Ti4CoAg in P4/mmm, no. 123 | r2SCAN, for the best-conducting or the mean polarisation (remark: above a zero of ε1 at 0.45 eV that is too damped to count) | ħω_p of the lowest plasmon (most conductive polarisation or polarisation average): 12.46 eV
PrCO in C2/m | HSE06 | atomic volume: 17 A^3/atom
Zr4InN2 in Cmcm | r2SCAN | calculated density: 7.27 g/cm^3 | formation energy with respect to competing phases: 87 meV per atom | E_coh: 6.18 eV per atom | Fermi-level density of states: 0.37 per eV per atom
ZrO2 in C2/m, no. 12 | HSE06 | ion-clamped dielectric constant: 3.74 | min ω_opt(Γ): 101 1/cm | frequency of the highest optical mode at the Γ point (LO–TO splitting included): 970 1/cm; vs experiment: ZrO2 (phase not stated): electronic permittivity = 4.8 (from refractive index squared)
Ca3AgSn3(113) surface in C2/m, no. 12 | r2SCAN | surface energy per unit area: 0.8 J/m2
MgHg2ZnSe4 in I-4, no. 82 | r2SCAN | atomic volume: 27 A^3/atom
Au2SnF8 in P-1, no. 2 | Boltzmann equation in r2SCAN+rVV10 | r2SCAN BTE coherent share of κ_lat at 300 K: 12.57 % | highest-to-lowest directional ratio of lattice thermal conductivity κl at 300 K obtained by solving the BTE with r2SCAN force constants: 2.55 | lattice contribution to the thermal conductivity along the least conducting axis at 300 K, calculated by solving the BTE with the r²SCAN functional: 0.86 W/mK | mean fractional phonon linewidth at T = 300 K from r²SCAN Boltzmann transport calculations: 3.58 % | isotropically averaged lattice contribution to the thermal conductivity at 300 K (vdW-corrected r2SCAN): 1.68 W/mK
spinel CuZr2S4 | r2SCAN | total magnetic moment per atom: 0.0 μB per atom
Al5As3Se3 in Pmm2, no. 25 | evGW0 | calculated E_gap: 2.7 eV
LiMgIn(10-12) surface in P63/mmc, no. 194 | r2SCAN | surface energy per unit area: 0.6 J/m2
Ni(BF4)F in C2/c, no. 15 | r2SCAN+U | bulk modulus K: 38 GPa
Mn2ScO5 in Cmcm, no. 63 | r2SCAN | atomic volume: 11 A^3/atom
Na3LiWO5 in P-1, (102) surface | r2SCAN | surface energy per unit area: 0.6 J/m2
TiW in Fd-3m, no. 227 | r2SCAN | maximum local magnetic moment: 0.68 Bohr magnetons | saturation magnetic polarisation Js: 0.32 T | unsigned degree of spin polarisation at EF: 24 % | FM stabilisation energy against the most favourable competing order: 10 meV per magnetic atom
Cu3O2(BO3) in P21/c, no. 14 | r2SCAN+U | bulk modulus K: 79 GPa
MgCoF6 in R-3, no. 148 | HSE06 | maximum local magnetic moment: 3.54 Bohr magnetons | saturation magnetic polarisation Js: 0.00 T | FM stabilisation energy against the most favourable competing order: -2 meV per magnetic atom